Simulation summary

- C6H10Cl6O2 in P2_1/c: DFT-HSE06 calculated direct band gap 5.36 eV, calculated electronic band gap Eg with SOC included 5.30 eV
- Ba2LaTeO6 in C2/m: DFT-r2SCAN Js 0.038 T, degree of spin polarisation at the Fermi energy 19 %
- Ca2ScAg3 in P4/mmm: DFT-r2SCAN 450 nm reflectance 45 %, 550 nm reflectance 56 %, 633 nm reflectance 65 %, 650 nm reflectance 65 %
- Ca2HfTiP4 in P2/m: DFT-HSE06 calculated VBM–CBM gap 0.00 eV